{"compound": "the gas-phase reaction ZrCp2Cl2 → ZrCpCl2 + Cp", "method": "optB88-vdW//PBE0-D3(BJ)", "remark": "not checked against measurements", "enthalpy change for the reaction at 298 K [kJ mol⁻¹]": 356.6}
{"compound": "gas-phase reaction CoF2 + H2 → CoHF + HF", "method": "CCSD(T)//PBE0-D3(BJ)", "remark": "not checked against measurements; the program warned about an electronic state", "ΔH(298 K) of reaction [kJ mol⁻¹]": 75.3}
{"compound": "gas-phase reaction HfCl4 + Si(OCH3)(OSiH3)3 → Hf(CH3O)Cl3 + SiCl(OSiH3)3", "system": "second reactant: a molecular model of a methoxy group; surface modeled: silica", "method": "r2SCAN-D4//ωB97X-D3(BJ)", "remark": "not checked against measurements", "molar reaction enthalpy ΔrH at T = 298 K [kJ mol⁻¹]": 14.0}
{"compound": "reaction AlH(CH3)2(g) + Si2Cl6(g) → Al(SiCl3)(CH3)2(g) + SiHCl3(g)", "method": "r2SCAN-D4//ωB97X-D3(BJ)", "remark": "not checked against measurements", "molar reaction enthalpy ΔrH at T = 298 K [kJ mol⁻¹]": -16.3}
{"compound": "gas-phase protolysis Cu(iPr-amd) + CH3OH → Cu(CH3O) + HiPr-amd", "system": "HiPr-amd: N,N'-diisopropylacetamidine, iPr-amd: N,N'-diisopropylacetamidinate", "method": "PW6B95-D3(BJ)//ωB97X-D3(BJ)", "remark": "the same calculation in ωB97M-V missed its lab check on transition metals' reaction enthalpies", "molar reaction enthalpy ΔrH at T = 298 K [kJ mol⁻¹]": 61.0}
{"compound": "the gas-phase reaction Cu(P(CH3)3)(acac) → Cu(P(CH3)3) + acac", "system": "acac: acetylacetonate", "method": "ωB97M-V//PBE0-D3(BJ)", "remark": "not checked against measurements", "enthalpy change for the reaction at 298 K [kJ mol⁻¹]": 421.3}
{"compound": "gas-phase reaction BiH2(vinyl) → BiH + C2H4", "method": "PBE0-D3(BJ)", "remark": "not checked against measurements; spin-orbit coupling is treated only roughly", "ΔH(298 K) of reaction [kJ mol⁻¹]": -17.6, "reaction entropy at a temperature of 298 K and a pressure of 1 bar [J/(mol K)]": 118}
{"compound": "gas-phase reaction Al(N(CH3)2)2Br → Al(N(CH3)2)2 + Br", "method": "PBE0-D3(BJ)", "remark": "not checked against measurements", "enthalpy change for the reaction at 298 K [kJ mol⁻¹]": 429.4, "entropy change on reaction at a temperature of 298 K and a pressure of 1 bar [J/(mol K)]": 137}
{"compound": "the gas-phase reaction CoCp(CO)2 + C6H5OH → Co(OC6H5)(CO)2 + CpH", "system": "second reactant: a molecular model of a phenolic hydroxyl; surface modeled: an oxidised carbon mask, or a resist", "method": "PBE0-D3(BJ)//ωB97X-D3(BJ)", "remark": "not checked against measurements; a ground state's spin is unsure", "molar reaction enthalpy ΔrH at T = 298 K [kJ mol⁻¹]": 120.1}
{"compound": "gas-phase reaction Al(EtCp)I2 → Al(CH3)I2 + cyclo[C(CH2)CHCHCHCH]", "method": "ωB97M(2)//PBE0-D3(BJ)", "remark": "not checked against measurements", "enthalpy change for the reaction at 298 K [kJ mol⁻¹]": 160.1}
{"compound": "the gas-phase protolysis TaF5 + HCOOH → Ta(HCOO)F4 + HF", "method": "r2SCAN-D4//ωB97X-D3(BJ)", "remark": "the same calculation in ωB97M-V missed its lab check on transition metals' reaction enthalpies", "molar reaction enthalpy ΔrH at T = 298 K [kJ mol⁻¹]": 3.9}
{"compound": "formation of ZnCl and SiH3Cl from ZnCl2 and SiH3 via gas-phase abstraction", "method": "PBE0-D3(BJ)//ωB97X-D3(BJ)", "molar reaction enthalpy ΔrH at T = 298 K [kJ mol⁻¹]": -28.3}
{"compound": "ligand-exchange pathway from AlH(CH3)2 + SiH2I2 to Al(CH3)2I + SiH3I in the gas phase", "method": "PW6B95-D3(BJ)//ωB97X-D3(BJ)", "remark": "not checked against measurements", "molar reaction enthalpy ΔrH at T = 298 K [kJ mol⁻¹]": -82.5}
{"compound": "the gas-phase reaction Bi(NMe2)3 + NH3 → Bi(NH2)(NMe2)2 + HNMe2", "method": "PBE0-D3(BJ)", "remark": "not checked against measurements", "ΔH(298 K) of reaction [kJ mol⁻¹]": 4.3, "reaction entropy at a temperature of 298 K and a pressure of 1 bar [J/(mol K)]": 32}
{"compound": "reaction NbI5(g) + Si2H6(g) → Nb(SiH3)I4(g) + SiH3I(g)", "method": "PW6B95-D3(BJ)//ωB97X-D3(BJ)", "remark": "not checked against measurements", "molar reaction enthalpy ΔrH at T = 298 K [kJ mol⁻¹]": 7.9}
{"compound": "gas-phase reaction CH3CHCH2 → CH2CHCH2 + H", "method": "r2SCAN+rVV10//PBE0-D3(BJ)", "enthalpy change for the reaction at 298 K [kJ mol⁻¹]": 338.1}
{"compound": "gas-phase reaction CH3N(CH3)CH2CHNCH3 → HN(CH3)2 + CH2CHNCH2", "method": "r2SCAN-D4//PBE0-D3(BJ)", "remark": "not checked against measurements", "enthalpy change for the reaction at 298 K [kJ mol⁻¹]": 81.8}
{"compound": "gas-phase reaction Mo(EtCp)2H2 + NH3 → Mo(EtCp)2H(NH2) + H2", "method": "ωB97M(2)//PBE0-D3(BJ)", "remark": "not checked against measurements", "ΔH(298 K) of reaction [kJ mol⁻¹]": 64.4}
{"compound": "the gas-phase reaction N2H4 → NHNH + H2", "method": "r2SCAN+rVV10//PBE0-D3(BJ)", "remark": "not checked against measurements", "enthalpy change for the reaction at 298 K [kJ mol⁻¹]": 115.5}
{"compound": "the gas-phase reaction Pb(NMe2)4 → PbH(NMe2)3 + MeN=CH2", "method": "PBE0-D3(BJ)", "remark": "not checked against measurements", "ΔH(298 K) of reaction [kJ mol⁻¹]": 77.5, "reaction entropy at a temperature of 298 K and a pressure of 1 bar [J/(mol K)]": 186}
{"compound": "ligand-exchange pathway from Ta(CH3)3Cl2 + Si2H6 to TaH(CH3)3Cl + SiH3SiH2Cl in the gas phase", "method": "ωB97M-V//ωB97X-D3(BJ)", "remark": "not checked against measurements", "molar reaction enthalpy ΔrH at T = 298 K [kJ mol⁻¹]": 93.2, "Gibbs free energy change for the reaction at 100 °C and 1 bar [kJ mol⁻¹]": 84.1, "Gibbs free energy change for the reaction at 200 °C and 1 bar [kJ mol⁻¹]": 80.8, "Gibbs free energy change for the reaction at 300 °C and 1 bar [kJ mol⁻¹]": 77.3, "Gibbs free energy change for the reaction at 400 °C and 1 bar [kJ mol⁻¹]": 73.7}
{"compound": "the gas-phase silylation WO2Cl2 + Si2H6 → WO2(SiH3)Cl + SiH3Cl", "method": "PW6B95-D3(BJ)//ωB97X-D3(BJ)", "remark": "not checked against measurements", "molar reaction enthalpy ΔrH at T = 298 K [kJ mol⁻¹]": 28.0}
{"compound": "gas-phase reaction Ru(EtCp)Et(CO)2 + SiH4 → Ru(EtCp)H(CO)2 + SiH3Et", "method": "PBE0-D3(BJ)", "remark": "not checked against measurements", "ΔH(298 K) of reaction [kJ mol⁻¹]": -66.3, "reaction entropy at a temperature of 298 K and a pressure of 1 bar [J/(mol K)]": 37}
{"compound": "gas-phase reaction TaMe5 + H2S → TaMe4(SH) + CH4", "method": "ωB97M(2)//PBE0-D3(BJ)", "remark": "not checked against measurements", "ΔH(298 K) of reaction [kJ mol⁻¹]": -129.7}